r2SCAN run on rhombohedral Ti₂Co₃Al₂(112̄0) slab [No. 160], 6.9 Å thin film (remark: doubtful: two programs disagree under PBEsol) finished: magnetic moment = 0.40 μB/atom
r2SCAN run on tetragonal FeBi₂(101) slab [No. 140], 4.4 Å thin film finished: magnetic moment = 0.98 μB/atom
PBEsol run on Co5Cu2 [R-3m], (11-20) surface, 6.2 Å film finished: magnetic moment = 1.24 μB/atom
PBEsol run on MnAl₄, (110) slab, slab thickness ca. 9 Å, Miller indices {210} in the underlying cubic lattice, Ga substitution at the outermost Al positions finished: magnetic moment = 0.37 μB/atom